SrIr<sub>2</sub>In<sub>9</sub> (space group P6/mmm, no. 191)
functional: r2SCAN meta-GGA
bulk modulus B<sub>0</sub>: 69 GPa

MnBr2Cl (space group Pnna)
functional: r2SCAN+U+rVV10
Mn 3d partial density of states at the Fermi level per eV per Mn atom: 0.37
Br 4p partial density of states at the Fermi level per eV per Br atom: 0.44
Cl 3p partial density of states at the Fermi level per eV per Cl atom: 0.29

Na<sub>3</sub>PO<sub>2</sub>S<sub>2</sub> (sodium dithiophosphate) (space group Pbca, no. 61)
functional: r2SCAN meta-GGA
formation energy relative to the convex hull: 4 meV/atom
cohesive energy E<sub>c</sub>: 4.01 eV atom⁻¹
volumetric mass density: 2.26 g/cm³

CeCrBO<sub>5</sub> (space group C2/c, no. 15)
functional: HSE06 hybrid DFT
computed E<sub>gap</sub>: 1.96 eV

V<sub>4</sub>W<sub>2</sub>Al<sub>3</sub> (space group P-1, no. 2)
functional: r2SCAN meta-GGA
occupation n_3d per V atom: 4.0
V 3d-band center vs. E<sub>F</sub> (occupied states): -1.40 eV
occupation n_5d per W atom: 5.0
W 5d-band center vs. E<sub>F</sub> (occupied states): -2.62 eV
occupation n_3p per Al atom: 2.4
Al 3p-band center vs. E<sub>F</sub> (occupied states): -3.40 eV

MgCu<sub>8</sub>In<sub>3</sub> (space group R3m, no. 160)
functional: r2SCAN meta-GGA
average volume per atom: 14.4 Å^3/atom

MgIn4S7 (space group P-3m1)
functional: r2SCAN + SOC
band gap E<sub>g</sub> including spin-orbit coupling (r2SCAN): 1.23 eV

C28H30MnN6O8S2 (space group P-1)
functional: r2SCAN+rVV10
average volume per atom: 10.1 Å^3/atom

Ta2VRh (space group P4/mmm)
functional: r2SCAN meta-GGA
Ta 5d partial density of states at the Fermi level per eV per Ta atom: 0.58
V 3d partial density of states at the Fermi level per eV per V atom: 0.97
Rh 4d partial density of states at the Fermi level per eV per Rh atom: 0.60

SrPdAu<sub>11</sub> (space group C2/m, no. 12)
functional: r2SCAN meta-GGA
G-modulus: 23.5 GPa
modulus of elasticity in tension: 66.4 GPa
Poisson's ratio ν: 0.41
volumetric mass density: 15.7 g/cm³
inverse volume compressibility: 122 GPa
universal anisotropy index A^U: 1.0

Mg<sub>3</sub>Zn<sub>2</sub>Al (space group Fd-3m, no. 227)
functional: r2SCAN meta-GGA
remark: metallic, and in good metals electrons carry most of the heat
ratio of bulk modulus to shear modulus: 1.70
longitudinal sound velocity: 5.54 km s⁻¹
sound velocity v<sub>T</sub> (shear mode): 3.18 km s⁻¹
average sound velocity: 3.53 km s⁻¹
θ<sub>Debye</sub>: 400 K
minimum lattice contribution to the thermal conductivity: 0.96 W/m-K

Cu<sub>4</sub>PtO<sub>5</sub> (space group P2/m, no. 10)
functional: r2SCAN meta-GGA
ratio of bulk modulus to shear modulus: 5.16
longitudinal sound velocity: 5.26 km s⁻¹
sound velocity v<sub>T</sub> (shear mode): 2.07 km s⁻¹
average sound velocity: 2.34 km s⁻¹
θ<sub>Debye</sub>: 312 K
minimum lattice contribution to the thermal conductivity: 1.0 W/m-K